Calculated properties

With DFT-r2SCAN, we obtain for MgZrGaAl (Pmmm) a spectral reflectance R(λ) at 450 nm of 53 %, a spectral reflectance R(λ) at 550 nm of 54 %, a spectral reflectance R(λ) at 633 nm of 50 % and a spectral reflectance R(λ) at 650 nm of 50 %.

Calculations on La5Ga4 (C2/m) with DFT-r2SCAN yield a spectral reflectance R(λ) at 450 nm of 57 %, a spectral reflectance R(λ) at 550 nm of 58 %, a spectral reflectance R(λ) at 633 nm of 58 % and a spectral reflectance R(λ) at 650 nm of 58 %.

Calculations on TaPd5Al2 (I4/mmm) with DFT-r2SCAN yield a spectral reflectance R(λ) at 450 nm of 57 %, a spectral reflectance R(λ) at 550 nm of 61 %, a spectral reflectance R(λ) at 633 nm of 54 % and a spectral reflectance R(λ) at 650 nm of 52 %.

Calculations on SrIr2GeSi (I4mm) with DFT-r2SCAN yield a spectral reflectance R(λ) at 450 nm of 35 %, a spectral reflectance R(λ) at 550 nm of 41 %, a spectral reflectance R(λ) at 633 nm of 44 % and a spectral reflectance R(λ) at 650 nm of 46 %.